Calculations on the Mössbauer hyperfine parameters of 121Sb in hexagonal CaAgSb in P-62m, No. 189 with r²SCAN yield a mean isomer shift against InSb of 1.35 mm/s.
With r²SCAN, we obtain for the Mössbauer hyperfine parameters of 121Sb in tetragonal LaNiSb2 in P4/nmm, No. 129 a mean isomer shift against InSb of 0.21 mm/s.
With r²SCAN+rVV10, we obtain for the 121Sb Mössbauer spectrum of Ba2CaAg3Sb4 in P-4m2 a mean isomer shift against InSb of -0.11 mm/s.
Calculations on the Mössbauer hyperfine parameters of 121Sb in tetragonal Sr2NiIr3Sb4 in P-4m2, No. 115 with r²SCAN yield a mean isomer shift against InSb of 1.95 mm/s.
With r²SCAN+rVV10, we obtain for the Mössbauer hyperfine parameters of 121Sb in tetragonal Ba2CaPt4Sb3 in P-4m2, No. 115 a mean isomer shift against InSb of 1.48 mm/s.
Calculations on the 121Sb Mössbauer spectrum of La4Sb3As in Cmmm with r²SCAN+rVV10 yield a mean isomer shift against InSb of 1.03 mm/s.
Calculations on the Mössbauer hyperfine parameters of 121Sb in orthorhombic titanium monoantimonide (TiSb) in Cmcm, No. 63 with r²SCAN yield a mean isomer shift against InSb of 0.80 mm/s.
Calculations on the Mössbauer hyperfine parameters of 121Sb in monoclinic BaCu3Sb2 in C2/m, No. 12 with r²SCAN yield a mean isomer shift against InSb of 0.88 mm/s.